First-principles data

Q: What does transition-state theory on HSE06-D3(BJ)//r2SCAN+rVV10 give for Mo(CO)6 adsorbed on a full inhibitor layer of bis(dimethylamino)dimethylsilane (bound by SiMe2(NMe2)2 + H* → SiC4H12N* + C2H7N; 2.1 per nm²) on a-SiO2 with a surface OH coverage of 4.1 per nm² (surface cell area 1.45 nm²) (remark: not checked against measurements; one patch of a glass that a learned potential made; the slab has a lower form; with estimated vibrations)?
A: The Arrhenius activation energy Ea,des for desorption of the intact molecule, T = 250 °C is 0.48 eV, the common logarithm of k_des in s⁻¹ for the molecularly adsorbed species leaving intact at 150 °C is 10.6, the common logarithm of k_des in s⁻¹ for the molecularly adsorbed species leaving intact at 250 °C is 11.8 and the common logarithm of k_des in s⁻¹ for the molecularly adsorbed species leaving intact at 350 °C is 12.5.